DFT results

Q: What does DFT-HSE06 give for the (100) surface of Rh3In (Pmmn) (6.8 Å film)?
A: The computed VBM–CBM gap is 0.00 eV.

Task: estimate the DFT-PBEsol result for La₂AgCu (P4/mmm).
Answer: computed VBM–CBM gap 0.00 eV

Task: estimate the DFT-PBEsol result for the (010) surface of TlCdBr3 (Pnma) (4.1 Å film).
Answer: computed VBM–CBM gap 3.62 eV

Task: estimate the DFT-HSE06 result for ordered Hf₀.₂₅Zr₀.₇₅N (P4/mmm).
Answer: computed VBM–CBM gap 0.00 eV

Task: estimate the DFT-HSE06 result for the (10-10) surface of YPdZn (P-62m) (6.2 Å film).
Answer: computed VBM–CBM gap 0.00 eV

Q: What does DFT-HSE06 give for the (100) surface of KPbF2Br (Cmcm) (11.9 Å film)?
A: The computed VBM–CBM gap is 5.02 eV.

Q: What does DFT-PBEsol give for Ir2PbGe (Pmc21)?
A: The computed VBM–CBM gap is 0.00 eV.

Q: What does DFT-HSE06 give for cadmium oxide (Pm3̄n)?
A: The computed VBM–CBM gap is 1.55 eV.
Experimentally, CdO (Fm-3m) has an optical gap of 2.3 eV.